DFT results

## bare Mo(110) versus amorphous Ta2O5 with 4.7 OH per nm², initial uptake of MoO2Cl2 after the inhibitor 3-hexyne (100 Pa; a full layer wherever it stays), precursor at 10 Pa
transition-state theory on rev-vdW-DF2//r2SCAN+rVV10 (no better than guessing on published processes) results
remark: this method missed its lab check on sticking probabilities; first steps on ideal surfaces, not a film's selectivity; one patch of a glass that a learned potential made; the slab has a lower form; this approach missed its lab check on selectivity; uptake on Mo(110) is rough; uptake on Ta2O5 may be too high
log10 uptake rate on Mo(110) minus log10 uptake rate on Ta₂O₅ at 250 °C: -7.7
log10 uptake rate on Mo(110) minus log10 uptake rate on Ta₂O₅ at 400 °C: -7.0
log10 uptake rate on Mo(110) minus log10 uptake rate on Ta₂O₅ at 550 °C: -6.3